Q: What does transition-state theory on r2SCAN+rVV10 give for H2 adsorbed on β-Si3N4(0001) with 6.0 OH and 6.0 NH per nm², carrying the product of O-H* + MoO2(acac)2 → O-MoO2(acac)* + Hacac (surface cell area 1.50 nm²) (remark: not checked against measurements; the slab has a lower form)?
A: The log₁₀ of the Arrhenius prefactor for desorption of the intact molecule, in s⁻¹, at 250 °C is 12.2, the decadic logarithm of the molecular desorption rate constant in s⁻¹ at 150 °C is 12.7, the decadic logarithm of the molecular desorption rate constant in s⁻¹ at 250 °C is 12.6, the decadic logarithm of the molecular desorption rate constant in s⁻¹ at 350 °C is 12.5 and the decadic logarithm of the molecular desorption rate constant in s⁻¹ at 450 °C is 12.4.

Q: What does transition-state theory on r2SCAN+rVV10 give for H2 adsorbed on a full inhibitor layer of acetylacetone (enol) (bound by Hacac → C5H7O2* + ½ H2; 3.3 per nm²) on pristine Mo(110) (surface cell area 1.54 nm²) (remark: this method missed its lab check on layers' densities and losses)?
A: The log₁₀ of the Arrhenius prefactor for desorption of the intact molecule, in s⁻¹, at 250 °C is 11.8, the decadic logarithm of the molecular desorption rate constant in s⁻¹ at 150 °C is 12.3, the decadic logarithm of the molecular desorption rate constant in s⁻¹ at 250 °C is 12.2, the decadic logarithm of the molecular desorption rate constant in s⁻¹ at 350 °C is 12.1 and the decadic logarithm of the molecular desorption rate constant in s⁻¹ at 450 °C is 12.1.

Q: What does transition-state theory on r2SCAN+rVV10 give for MoCl5 adsorbed on a full inhibitor layer of (dimethylamino)dimethyl(octyl)silane (bound by SiMe2(nOct)(NMe2) + H* → SiC10H23* + C2H7N; 2.7 per nm²) on a-Al₂O₃ (7.2 OH/nm²) (surface cell area 1.11 nm²) (remark: not checked against measurements; energies may be too low, as the slab itself rearranged; one patch of a glass that a learned potential made; the slab has a lower form; with estimated vibrations)?
A: The log₁₀ of the Arrhenius prefactor for desorption of the intact molecule, in s⁻¹, at 400 °C is 16.5.

Task: estimate the transition-state theory on r2SCAN+rVV10 result for H2 adsorbed on a full inhibitor layer of hexamethyldisilazane (bound by SiMe3(NHSiMe3) → Si2C6H18N* + ½ H2; 1.7 per nm²) on clean TiN (100) facet (surface cell area 1.78 nm²) (remark: this method missed its lab check on layers' densities and losses).
Answer: log₁₀ of the Arrhenius prefactor for desorption of the intact molecule, in s⁻¹, at 250 °C 11.2, decadic logarithm of the molecular desorption rate constant in s⁻¹ at 150 °C 11.8, decadic logarithm of the molecular desorption rate constant in s⁻¹ at 250 °C 11.7, decadic logarithm of the molecular desorption rate constant in s⁻¹ at 350 °C 11.6 and decadic logarithm of the molecular desorption rate constant in s⁻¹ at 450 °C 11.5